compound; symmetry; case; functional; remark; result
Mn2FeGa; -; (110) film, about 8 Å thick; PBEsol; doubtful; net magnetic moment μ 0.85 Bohr magnetons per atom
Pd8CuSi2; #71; -; r2SCAN; -; ΔH_f -0.41 eV atom⁻¹
γ-InSe; R3m; Zn substituting for Se (site 2 of 2), 1 in 14; r2SCAN+D3(BJ); doubtful; ΔE_sub 3.37 eV
ordered GaAs0.8Sb0.2; #82; neutral native antimony interstitial, relative to the pure elements, supercell of 40 atoms; MACE-MPA-0 (machine-learned potential); -; ΔE_f 3.30 eV